Calculated properties

Compound; Symmetry; System; Method; Remark; CBM depth below vacuum [eV]
KTl2Br3; Immm; (010) surface, t_film = 13.1 Å; DFT (r2SCAN); -; 2.1
RbScHgBr6; P312; (11-20) surface, t_film = 14.1 Å; hybrid DFT (HSE06); -; 4.1
Ba2AuP; R3m; (11-20) surface, 11.4 Å film; HISS+SOC; -; 2.0
RaGaAs; P3m1; (11-20) surface, t_film = 8.7 Å; DFT (r2SCAN); -; 2.8
Pb2SnSeTe2; P3m1; (11-20) surface, t_film = 11.1 Å; MS0; -; 4.0
SrTiN2; -; (100)-cut slab, roughly 10 Å in thickness, outermost Ti sites occupied by Hf; DFT (r2SCAN); -; 1.7
GaSF; P3m1; sheet, 2 layers; rVV10; doubtful; 4.0
SrSnF6; Fm-3m; (001) surface, t_film = 13.1 Å; HISS+SOC; -; 2.9
TiGeTe4; Cmc2_1; atomically thin sheet, 2 monolayers; r2SCAN+rVV10+SOC; -; 4.2
CdSnAsSb; R3m; (11-20) surface, t_film = 4.4 Å; hybrid DFT (HSE06); -; 4.0
GeSi2; I41/amd; (001) surface, 12.4 Å film, hydrogen-capped; hybrid DFT (HSE06); -; 3.7
antifluorite Rb2O; Fm-3m; (110) surface, t_film = 14.2 Å; DFT (PBEsol); -; 1.2